Calculated properties

## cubic zinc monosulfide, substitutional Al on the Zn site, lowest-energy configuration for each charge state
DD-r2SCAN results
remark: not checked against measurements
relaxation volume (charge +1, Fermi level at the valence band top): 2.5 Å³
relaxation volume (charge +1, Fermi level at the conduction band bottom): 12.4 Å³
slope of the formation energy with tensile biaxial strain in the (001) plane (charge +1, Fermi level at the valence band top): -10 meV/%
slope of the formation energy with tensile strain under uniaxial stress along [110] (charge +1, Fermi level at the valence band top): -5 meV/%

## gas-phase reaction GaBr3 + NH3 → GaBr2(NH2) + HBr
transition-state theory on r2SCAN-D4//ωB97M-V results
remark: not checked against measurements; the saddle lies below the separated products; the barrier from the reactants' complex may be much higher
log10 of the rate per molecule in s⁻¹ under 100 Pa of the co-reactant (200 °C): -2.1
log10 of the rate per molecule in s⁻¹ under 100 Pa of the co-reactant (300 °C): -1.2
log10 of the rate per molecule in s⁻¹ under 100 Pa of the co-reactant (400 °C): -0.6

## a free-standing (101) film of 8 cation layers cut from polar orthorhombic (Pca21) HfO2, polar axis c, with 3 H2O taken up on each face per 36 Å² cell
one-shot HSE06 on r2SCAN+rVV10 orbitals and geometries results
remark: not checked against measurements; it may have no barrier to the lower form; sensitive to the arrangement of H; only metastable
change in ionisation energy from the bare film (from the bulk band edge, mean of both faces): -0.80 eV

## Ag on Zn(0001) in pseudomorphic registry, 1 ML
r2SCAN+rVV10 results
work function: 4.78 eV
shortest distance from the first layer to substrate Zn: 2.98 Å
Bader charge per atom of the first layer: -0.06 e
magnitude of the top layer's Hirshfeld spin moment per atom: 0.00 μB
top layer's d-band centre relative to the Fermi level: -4.86 eV

## an extra In atom in amorphous SiOCN with 11% H, mean over cells' lowest sites
r2SCAN+rVV10 on r2SCAN geometries results
remark: not checked against measurements; the glass is a bond-switching model
transition level above valence band (+1/0): 3.05 eV

## Si(100)-(2×1) with the dangling bond of every dimer atom saturated by one Cl, surface Si atom (bonded to Cl and 3 Si; 3.2 Å below the adsorbate-free surface's top heavy atom) beside intact adsorbed RuO4, adsorbed at a surface density of 0.85 × 10¹⁴ per cm²
HSE06 ΔSCF on r2SCAN+rVV10 geometries results
remark: its lab check passed, but had no case like this; at best metastable, as a reacted form is lower; a bond of the surface opens
core-level Si 2p3/2 binding energy (from the vacuum level of the adsorbate-free surface, calibrated to one measured line): 105.92 eV
core-level Si 2p3/2 binding-energy shift (relative to the substrate's own line): 0.85 eV

## cyclo-CCH(O)CHCCHCH adsorbed on W(110)
rev-vdW-DF2 results
remark: this method missed its lab check
formation energy (against H2O(g), CH4(g) and H2(g)): 4.93 eV

## the gas-phase dissociative electron attachment e⁻ + VOCl2 → VCl2⁻ + O
CCSD(T)//ωB97X-D3(BJ) results
remark: not checked against measurements; some of this molecule's thresholds have a large triples correction
thermochemical threshold energy at 0 K: 4.65 eV

## CHC(O)CF(O)O adsorbed on Cu(111)
rev-vdW-DF2 results
net Bader charge on the adsorbate: -1.66 e
work function change on adsorption (one adsorbate per 0.9 nm²): 1.28 eV
highest harmonic wavenumber of the adsorbate: 2916 cm-1

## native oxide of Co metal (wurtzite CoO(0001) model, 5.7 bridging OH groups per nm²), reaction C6H6N* + H* → aniline at a full inhibitor layer of aniline (bound by aniline + OH* → C6H6N* + H2O; 3.6 per nm²), 1.40 nm² periodic slab model
transition-state theory on HSE06-D3(BJ)//r2SCAN+rVV10 results
remark: r2SCAN+rVV10 missed its lab check on layers' densities and losses; a lower path may exist
Arrhenius activation energy of the forward reaction (250 °C): 0.81 eV
log10 of the rate constant of the forward reaction in s⁻¹ (250 °C): 4.9
log10 of the reverse rate constant in s⁻¹ (250 °C): 12.7

## aqueous-phase reaction Ge(SiH₃)₂(OH)-GeH₃ + HF₂⁻ (Ge–Ge cleavage, SiGe cluster model), 3 added explicit waters, c(etchant) = 1 mol/L, direct no-adduct path instead of the lowest path located
ωB97M-V/C-PCM//B3LYP-D4 results
remark: this method missed its lab check; ωB97M-V's barriers for Ge and SiGe are far above those from measured etch rates
Gibbs energy barrier at 25 °C (largest rise from the reactants or any minimum reached first): 146.0 kJ/mol

## gaseous WO, name: tungsten monoxide
ωB97M-V//ωB97X-D3(BJ) results
remark: not checked against measurements; includes a large, rough spin-orbit shift; a ground state's spin is unsure
vertical electron affinity: 0.90 eV
adiabatic electron affinity: 0.99 eV

## gas-phase dissociative electron attachment e⁻ + InMe2(hfac) → InMe2⁻ + hfac, hfac: hexafluoroacetylacetonato
r2SCAN-D4//ωB97X-D3(BJ) results
remark: not checked against measurements
thermochemical threshold energy at 0 K: 3.20 eV

## clean TiN(100), dicarbonyl(methylcyclopentadienyl)(nitrosyl)molybdenum adsorbed, 1.16 nm² periodic slab model
rev-vdW-DF2//r2SCAN+rVV10 results
remark: not checked against measurements
molecular adsorption energy (negative if bound): -2.28 eV

## asymmetric 50.1° grain boundary (2 -3 0)/(-2 8 -7) (Σ39) in CsCl-type RuAl
r2SCAN + Landauer transport results
remark: this method missed its lab check on pure metals' clean boundaries
specific resistance: 1.41 fΩ m²
mean electron reflection probability (incident from the (2 -3 0) grain): 65.7 %
mean electron reflection probability (incident from the (-2 8 -7) grain): 65.8 %
Landauer conductance per area: 0.4660 ×10¹⁵ S/m²

## hydrogenated amorphous silicon carbonitride (a-SiCN:H, 39 at.% H, Si₃₆N₂₂C₂₈H₅₄ cell), reaction Si-CH3 + HF → Si-F + CH4 of one molecule with one Si-CH3 bond, scission of a representative 1.87 Å bond, with 2 N and 2 C around the attacked silicon and 3 H and 1 Si around the leaving carbon, whose other bonds lie 107°, 111° and 115° from it
PBE0-D3(BJ) on r2SCAN+rVV10 geometries results
remark: barely checked against measurements; the glass is a bond-switching model; probably about 0.2 eV too low, to judge by coupled cluster on molecules
transition-state energy (relative to the free gas and the empty glass): 1.68 eV
activation barrier (from the molecule's lowest state beside the bond): 1.27 eV

## Ca/Si co-substituted Al₀.₆₇Sc₀.₃₃N in the layered hexagonal phase, kept flat, with cation-site fractions of 4.17% and 4.17%, respectively, zero pressure, one Al₂₈Sc₁₆Si₂Ca₂N₄₈ SQS
DFT (LDA) results
remark: not checked against measurements
energy relative to the wurtzite phase: 41.1 meV per formula unit

## 5-layer stack of WS2 in AbA BcB CaC AcA CaC stacking, stacking order: bottom → top, anions: uppercase
DFT (LDA) results
remark: not checked against measurements
lattice constant (fixed at the lone layer's): 3.131 Å
electrostatic potential step (vacuum above minus below): -158.9 mV
out-of-plane 2D polarization (positive upward): -1.407 pC/m

## gaseous Mn(MeCp)(CO)3, name: tricarbonyl(methylcyclopentadienyl)manganese
B2GP-PLYP-D3(BJ)//ωB97X-D3(BJ) results
remark: not checked against measurements; the double hybrid and the other functionals disagree; spin-contaminated; a structure keeps a stray imaginary mode; the ion is at best metastable; a dipole-bound anion wouldn't show in this basis
adiabatic electron affinity: -1.41 eV

## gas-phase dissociative electron attachment e⁻ + BCl2(NHMe) → BCl2⁻ + NHMe
r2SCAN-D4//ωB97X-D3(BJ) results
remark: not checked against measurements
thermochemical threshold energy at 0 K: 4.14 eV

## c-[CH(O)CHCHCHCHCH]* + O* → c-[CCHCH(O)CHCHCH]* + OH* on Rh(211)
harmonic transition-state theory on RPBE//rev-vdW-DF2 results
remark: a lower minimum lies just before the saddle
log10 of the forward rate constant in s⁻¹ (200 °C, per site at unit coverages): 0.8
log10 of the forward rate constant in s⁻¹ (300 °C, per site at unit coverages): 2.9
log10 of the forward rate constant in s⁻¹ (400 °C, per site at unit coverages): 4.4

## amorphous SiO2 with 4.1 OH per nm², reaction [C2H3O2]* + Ru(EtCp)(NC4H4) → EtCp* + [C2H3O2]Ru(NC4H4) (Ru(EtCp)(NC4H4) = (ethylcyclopentadienyl)(pyrrolyl)ruthenium) at a full inhibitor layer of acetic acid (bound by AcOH + OH* → C2H3O2* + H2O; 3.4 per nm²), 1.45 nm² cell, gas at 10 Pa
transition-state theory on ωB97M-V//r2SCAN+rVV10 results
remark: not checked against measurements; a higher saddle may lie on the way; from a constrained structure, not a true saddle; one patch of a glass that a learned potential made; the slab has a lower form; with estimated vibrations
log10 of the rate constant of the reaction from the adsorbed state in s⁻¹ (250 °C): -15.7

## gaseous CF3SO3H, name: trifluoromethanesulfonic acid
r2SCAN-D4//ωB97X-D3(BJ) results
remark: not checked against measurements
adiabatic electron affinity (the anion is in loosely held pieces): 1.84 eV
anion vertical detachment energy (the anion is in loosely held pieces): 5.02 eV

## amorphous Al₂O₃ surface with OH at an areal density of 7.2 nm⁻², C atom (bonded to 2 H, C and Al; C-C 1.54 Å, C-Al 1.99 Å; one of 2 alike) of intact adsorbed AlEt3, adsorbed at a surface density of 0.90 × 10¹⁴ per cm²
r2SCAN ΔSCF on r2SCAN+rVV10 geometries results
remark: not checked against measurements; one small patch, and a learned potential made the glass; the surface is metastable, as it has a lower form
core-level C 1s binding-energy shift (relative to C bonded to 2 H, C and Al in gaseous AlEt3): -1.52 eV
initial-state part of the C 1s shift (relative to C bonded to 2 H, C and Al in gaseous AlEt3): -0.90 eV
final-state (screening) part of the C 1s shift (relative to C bonded to 2 H, C and Al in gaseous AlEt3): -0.62 eV